crystal  space group  system  theory  remark  ordinary RH at 295 K (H ∥ a, low-field limit, negative if electron-like) [×10⁻¹⁰ m³/C]  weak-field ordinary Hall constant at 295 K for a c-axis field (positive if hole-like) [×10⁻¹⁰ m³/C]  ordinary RH at 295 K (low-field limit, directional average, negative if electron-like) [×10⁻¹⁰ m³/C]
LuNi4P2  P4_2/mnm  structure optimized with r2SCAN  r²SCAN with spin–orbit coupling + Boltzmann transport with a constant relaxation time  the same calculation in r2SCAN missed its lab check on Hall coefficients for a constant mean free path  4.34  9.80  6.16
TiOsP  P-62m  r2SCAN structure  LAK + Boltzmann transport with a constant relaxation time  the same calculation in r2SCAN missed its lab check on Hall coefficients for a constant mean free path; a component's sign depends on the scattering that is assumed; so anisotropic that a polycrystal's value can lie far from the mean  -0.385  7.83  2.35